With DFT-PBEsol, we obtain for CdAt₂ in P3̄m1 (remark: doubtful: it includes the strain energy of another functional's geometry) a ΔEf of -0.6 eV atom⁻¹.